## TiPt3 (I4/mmm)
rMS-RPBEl results
density of states within about 0.2 eV of the Fermi energy: 0.598 states/eV per atom
⟨v_F⟩: 3.378 10⁵ m/s

## ZrAuZn4 (P6/mmm)
PET-MAD-S 1.6 (machine-learned potential) results
bulk modulus K: 110 GPa

## InGaSSe (Pmn2_1)
LDA results
effective mass of electrons: 0.21 m0

## Ta4WMoPt2 (Amm2)
PBEsol+DMFT results
maximum long-time d-shell magnetic moment in the paramagnetic phase: 0.000 Bohr magnetons
instantaneous d-shell moment (maximum over sites): 1.675 Bohr magnetons
quasi-particle mass in units of the bare band mass: 1.009

## Ta3B2 (P4/mbm)
r2SCAN results
cell volume per atom: 12.6 Å^3/atom

## MgSb2 (I4_122)
PBEsol results
remark: doubtful
average high-frequency dielectric constant: 18.77
isotropically averaged refractive index n(λ → ∞): 4.333

## Ga5N2P2As (R3m)
PBEsol results
cell volume per atom: 16.9 Å^3/atom

## CdSiN2 (I-42d)
HSE06 results
density: 5.973 g/cm3
mean nearest-neighbor separation: 1.878 Å
lattice parameter a: 4.785 Å
unit cell dimension c: 8.184 Å
average of the 4 shortest interatomic distances from the Cd site: 2.269 Å

## HfTi3N4Br4 (Pm)
rVV10 results
bulk modulus K: 55 GPa

## MgCdGa4O8 (F-43m)
PBEsol results
static dielectric constant: 10.9

## LaSnSbS6 (P312)
DD-RSH-CAM results
calculated minimum direct energy gap: 2.083 eV

## Mg2Zn5O7 (R3m)
r2SCAN results
cell volume per atom: 11.8 Å^3/atom

## ordered Hf0.5Ti0.5Ge2 (Amm2), (001) in-plane biaxial strain of +2.4%, no out-of-plane cell relaxation
r2SCAN results
remark: without LO-TO splitting
ω_max(Γ): 228 1/cm

## Ca2ZrSnN4 (P2/m), at 6 GPa
MACE-MPA-0 (machine-learned potential) results
frequency of the lowest Γ-point optical mode (negative values denote imaginary frequencies): 108.4 1/cm

## ilmenite-type MgSnO3 (R-3)
PBEsol results
remark: doubtful: two programs disagree under PBEsol
optical anisotropy Δn (n_e − n_o): -0.098

## YZrZn4 (F-43m)
HSE06 results
ΔH_f: -0.26 eV per atom

## BAl3N2As2 (P3m1)
r2SCAN results
cell volume per atom: 14.7 Å^3/atom

## Ca2AlGaNb2O10 (C2)
HSE06+BSE results
binding energy of the lowest Q = 0 exciton: 0.792 eV
BSE refractive index at 589 nm: 2.153

## SrCuGe3 (I4mm)
SevenNet-0 (machine-learned potential) results
remark: without LO-TO splitting
ω_max(Γ): 164 1/cm

## Cu2InAlS3Se (P1)
PET-MAD-S 1.6 (machine-learned potential) results
ΔH_f: -0.78 eV per atom

## Na2HgS2 (I4/mmm)
PBEsol results
remark: doubtful
hole effective mass (harmonic mean over directions): 1.125 m0

## SrCa4CdTe6 (C2/m)
TASK results
effective mass of electrons: 1.01 m0

## VPtO4 (I41md)
HSE06 results
remark: not the ground state
calculated energy gap: 2.24 eV

## WV3N4 (Cmm2)
PBEsol results
bulk modulus K: 374 GPa